gas-phase reaction SbH2(NCO) → SbH + HNCO | ωB97M-V//PBE0-D3(BJ) (remark: not checked against measurements) | enthalpy of reaction at 298 K: 105.4 kJ/mol | reaction Gibbs free energy at 298 K and 1 bar: 66 kJ/mol | reaction Gibbs free energy at 500 K and 1 bar: 38 kJ/mol | reaction Gibbs free energy at 700 K and 1 bar: 10 kJ/mol
the gas-phase silylation Al(CH3)2Cl + SiH2Cl2 → Al(SiHCl2)(CH3)Cl + CH4 | PBE0-D3(BJ)//ωB97X-D3(BJ) (remark: not checked against measurements) | ΔH_rxn at 298 K: -8.4 kJ/mol
the gas-phase abstraction Si(CH3)3(N(CH3)2) + OH → Si(CH2)(CH3)2(N(CH3)2) + H2O | r2SCAN-D4//ωB97X-D3(BJ) | ΔH_rxn at 298 K: -75.1 kJ/mol
gas-phase reaction Ta(iPr)F4 → TaHF4 + propene | ωB97M(2)//PBE0-D3(BJ) (remark: not checked against measurements) | enthalpy of reaction at 298 K: 131.1 kJ/mol
gas-phase reaction Mo(N(CH3)2)4 → Mo(CH3NCH2)(N(CH3)2)2 + HN(CH3)2 | r2SCAN-D4//PBE0-D3(BJ) (remark: not checked against measurements) | enthalpy of reaction at 298 K: 142.0 kJ/mol
gas-phase reaction Al(Me-amd)Cl2 → AlCl2 + Me-amd, Me-amd: N,N'-dimethylacetamidinate | ωB97M-V//PBE0-D3(BJ) (remark: not checked against measurements) | enthalpy of reaction at 298 K: 521.1 kJ/mol
gas-phase reaction WBr5 → WBr4 + Br | r2SCAN-D4//PBE0-D3(BJ) (remark: not checked against measurements; spin-orbit coupling is treated only roughly) | enthalpy of reaction at 298 K: 207.2 kJ/mol
gas-phase addition reaction of WO2Cl2 with H2 giving W(OH)2Cl2 | ωB97M-V//ωB97X-D3(BJ) (remark: not checked against measurements; strong spin-orbit coupling is left out) | ΔH_rxn at 298 K: 84.4 kJ/mol | ΔG_rxn (100 °C, 1 bar): 116.4 kJ/mol | ΔG_rxn (200 °C, 1 bar): 125.9 kJ/mol | ΔG_rxn (300 °C, 1 bar): 135.4 kJ/mol | ΔG_rxn (400 °C, 1 bar): 145.0 kJ/mol
gas-phase reaction SiH3Br → SiH3 + Br | ωB97M(2)//PBE0-D3(BJ) (remark: not checked against measurements) | enthalpy of reaction at 298 K: 386.4 kJ/mol
the gas-phase reaction TiCpCl3 → TiCl3 + Cp | RPBE//PBE0-D3(BJ) (remark: not checked against measurements) | enthalpy of reaction at 298 K: 261.9 kJ/mol
protolytic elimination of HCl from TiCl4 + HI to form TiCl3I in the gas phase | PBE0-D3(BJ)//ωB97X-D3(BJ) (remark: the same calculation in ωB97M-V missed its lab check on transition metals' reaction enthalpies) | ΔH_rxn at 298 K: 7.5 kJ/mol
gas-phase reaction Mo(NtBu)2H(NMe2) → Mo(NtBu)2 + HNMe2 | ωB97M-V//PBE0-D3(BJ) (remark: not checked against measurements; a ground state's spin is unsure) | enthalpy of reaction at 298 K: 268.2 kJ/mol | reaction Gibbs free energy at 298 K and 1 bar: 214 kJ/mol | reaction Gibbs free energy at 500 K and 1 bar: 176 kJ/mol | reaction Gibbs free energy at 700 K and 1 bar: 138 kJ/mol